DFT results

Formula & Space group & Theory & Volume [Å³/atom] \\
\hline
MgN$_2$Si & P3m1, trigonal & DFT-r2SCAN & 10.8 \\